First-principles data

ZrSiO4 (I41/amd), interstitial Cl, in the lowest form on its migration path; DFT-r2SCAN (remark: a rival form or path lies close; not checked against measurements); defect relaxation volume in charge state +1 at E_F = E_VBM 11.8 Å³; defect relaxation volume in charge state +1 at E_F = E_CBM 16.2 Å³
GaAs, Ga antisite on the As site next to a Mg substitutional on Ga, energetically preferred configuration in each charge state; DD-r2SCAN; defect relaxation volume in charge state -1 at E_F = E_VBM 11.2 Å³; defect relaxation volume in charge state -1 at E_F = E_CBM -7.0 Å³; slope of defect formation energy vs. (001) biaxial tensile strain, charge state -1, Fermi level at VBM -60 meV/%; rate of change of the formation energy with uniaxial-stress tensile strain along [110], q = -1, Fermi energy at the valence band edge, lowest value over orientations -67 meV/%; strain coefficient of the formation energy (tension positive) for uniaxial loading along [110] with free lateral relaxation, most positive over orientations, charge -1, Fermi level at E_V 8 meV/%
beta-Si3N4, Mg substitutional on Si next to a Ti substitutional on Si, energetically preferred configuration in each charge state; DD-r2SCAN (remark: not checked against measurements); relaxation volume of the defect with charge 0 13.2 Å³; formation energy sensitivity to equibiaxial tensile strain in the (001) plane for the defect with charge 0, ∂E_form/∂ε -514 meV/%; strain derivative of the defect formation energy for uniaxial stress along [100] (tensile strain positive), charge state 0, minimum over defect orientations -251 meV/%; strain derivative of the defect formation energy for uniaxial stress along [100] (tensile strain positive), charge state 0, maximum over defect orientations -91 meV/%
diamond cubic Si (Fd-3m), In on Si's site next to interstitial Ni, in its lowest form at each charge; DFT-HSE06; relaxation volume of the defect with charge 0 17.8 Å³; lower bound over defect orientations of the formation energy change per unit tensile biaxial strain in the (001) plane, defect charge 0 -157 meV/%; largest (most positive or least negative) strain derivative of the formation energy among defect orientations, (001) biaxial tension, q = 0 -95 meV/%; strain derivative of the defect formation energy for uniaxial stress along [110] (tensile strain positive), charge state 0, minimum over defect orientations -82 meV/%; strain derivative of the defect formation energy for uniaxial stress along [110] (tensile strain positive), charge state 0, maximum over defect orientations -7 meV/%